BEEF-vdW + harmonic transition-state theory on rescaled rev-vdW-DF2 geometries and vibrations gives F out-diffusion at the Al(111) surface (θ_F = 2.0 nm⁻², IS: lowest subsurface minimum at depth ≤ 2.15 Å, FS: lowest on-surface minimum) (remark: not checked against measurements) a log₁₀ rate constant (s⁻¹) at 200 °C of 9.2, a log₁₀ rate constant (s⁻¹) at 300 °C of 9.8 and a log₁₀ rate constant (s⁻¹) at 400 °C of 10.2.

r2SCAN+rVV10 predicts that XeF2/H:4H-SiC(0001), with each top-layer Si bonded to a single H (non-dissociative adsorption, θ = 1.02 nm⁻²) (remark: not checked against measurements; at best metastable, as a reacted form is lower in r2SCAN+rVV10) has an adsorption energy (negative if bound) of -0.20 eV.

harmonic transition-state theory on RPBE//rev-vdW-DF2 gives the reaction CCH2OH* → CCHOH* + H* on Ru(0001) a base-10 logarithm of the forward reaction rate constant in s⁻¹ at 200 °C of 12.9, a base-10 logarithm of the forward reaction rate constant in s⁻¹ at 300 °C of 12.9, a base-10 logarithm of the forward reaction rate constant in s⁻¹ at 400 °C of 12.9 and a common logarithm of the rate constant of the back reaction in s⁻¹ per site, at 300 °C and unit coverages of 7.7.

r2SCAN predicts that interstitial P (P_i) in alpha-quartz silicon dioxide (No. 154) (remark: this charge state isn't settled) has a Bader charge of the P atom in charge state +3 of 2.13 e, a Bader charge of the P atom in charge state +2 of 1.46 e, a Bader charge of the P atom in charge state +1 of 0.82 e, a Bader charge of the P atom in charge state 0 of 0.12 e, a Bader charge of the P atom in charge state -1 of -0.53 e and a Bader charge of the P atom in charge state -3 of -1.82 e.

RPBE-D3(0) on r2SCAN+rVV10 geometries predicts that free-standing monolayer h-BN with one H-functionalized pore (six-atom ring vacancy, one H at each of the 6 rim sites) and a single O2 molecule on the sheet (permeation TS) (remark: the molecule can also react with the sheet) has a net spin moment of 2 μB.

RPBE//rev-vdW-DF2 gives the decomposition CH3CH2CH3* → CH3CH2CH2* + H* over MnP-structured RhSi (011), Si termination, axes b < a < c (remark: not checked against measurements) a ΔE_rxn (species adsorbed separately) of -0.13 eV.

ωB97X-D3(BJ) gives gaseous Hf(N(CH3)2)3Cp a permanent dipole moment of 0.23 D.

PBEsol ΔSCF on r2SCAN+rVV10 geometries predicts that a Cl atom (bonded to Al; accepting an H bond from N) of intact adsorbed AlMe2Cl on AlN(0001) with 75% NH2 and 25% NH3 on the top-layer Al sites (at a coverage of 1.00/nm²) (remark: its lab check passed, but had no case like this; the slab has an unscreened polarization field; the slab's own field lowers the top's lines by roughly 0.55 eV against the substrate's) has a BE(Cl 2p3/2) relative to E_vac of the surface prior to adsorption (single-line experimental calibration) of 202.49 eV.

DD-PBE0 on HSE06 geometries predicts that the Al–vacancy complex (AlHf–VO) in HfZrO4 (hafnium zirconate) (No. 7) (polar orthorhombic phase, Hf and Zr in alternate (001) planes, charge +2, spin 1/2, on the O site with 2 Hf and 2 Zr at a mean 2.19 Å, about C1 symmetry, nucleus: O with 1 Al at 1.94 Å, 1 Zr at 2.36 Å and 1 Hf at 2.50 Å, with the most spin) has an isotropic part of the ¹⁷O hyperfine tensor of -42.5 MHz, a ¹⁷O anisotropic HFCC A_aniso (A∥ = A_iso + 2A_aniso) of -113 MHz, a C_Q(¹⁷O) of -12.1 MHz and a Voronoi spin population of the atom of 0.738 electrons.

r2SCAN predicts that a face-centered cubic random alloy of composition Ir0.25Rh0.75 has a lattice parameter (a) of 3.813 Å, a mean first-neighbor Ir-Ir distance of 2.693 Å, an average Ir-Rh bond length of 2.694 Å and a mean first-neighbor Rh-Rh distance of 2.698 Å.

rev-vdW-DF2 predicts that the reaction NH3* → NH2* + H* on Al-terminated Al3Ti(110) has a stretched N-H bond length in the TS geometry (bond breaking) of 1.57 Å, a ν_imag of the transition state (magnitude, slab frozen) of 1232 cm⁻¹, a net Bader charge on the adsorbate in the activated complex of -0.96 e and an E_ZPE(TS) − E_ZPE(IS) of -0.24 eV.

r2SCAN gives an O atom (neighbours Ga at 1.86 Å (which has 4 O), Ga at 1.89 Å (5 O), Ga at 1.98 Å (4 O); 2.69 Å from the defect) at interstitial H (charge -1; as H on metal; nearest metals Ga at 1.6 Å, Ga at 2.3 Å, Ga at 2.6 Å, Ga at 2.7 Å and Ga at 3.1 Å) in amorphous Ga2O3 (remark: not checked against measurements; a learned potential made the glass; usually not the lowest form at this charge; includes a lasting rearrangement of the glass; without the cell's charged background, about 0.2 eV higher per unit of positive charge; with the core hole its sign may differ) an O 1s BE shift (initial state only) vs. mean O BE of the defect-free film of 0.40 eV and an O 1s BE shift (initial state only, same atom, defective minus pristine) of -0.51 eV.

DD-r2SCAN predicts that Rh on Al's site in alpha-Al2O3 (R-3c) (net spin 2 μB at charge -2 and 1 μB at charge -3) (remark: one charge is never the lowest (negative U)) has a (2−/3−) CTL above the VBM of 9.36 eV and a (2−/3−) CTL below the CBM of 0.79 eV.

r2SCAN gives Ir (iridium) (No. 225) (compressive loading in the [111] direction, uniaxial stress state) a lowest vibrational frequency of a small supercell strained 8% in compression (rigid translations removed, imaginary shown as negative) of 1.91 THz.

LDA gives Ba-doped monoclinic ZrO2 (P21/c) with Ba on 6.25% of cation sites and charge-compensating vacancies on 3.12% of O sites (0 GPa, Zr30Ba2O62 quasirandom supercell, single configuration) a mean strain-clamped static permittivity, electronic plus ionic of 19.9, a smallest principal component of the clamped static dielectric tensor of 16.5, an ε_2^S (static, ε_1^S ≤ ε_2^S ≤ ε_3^S, principal values) of 21.3 and a largest principal static dielectric constant at fixed strain of 21.9.

HSE06 on r2SCAN+rVV10 geometries predicts that the Ruddlesden-Popper phase Ca3Zr2O7 ((001) film at +2% biaxial strain, space group Cmc21) (remark: not checked against measurements) has a calculated VBM–CBM gap of 5.55 eV.